Calculated properties

When ScHfIr4Si2 in Amm2, #38 is calculated with r2SCAN, the reflectivity at 450 nm is 49 %, the reflectivity at 550 nm is 49 %, the reflectivity at 633 nm is 44 % and the reflectivity at 650 nm is 43 %.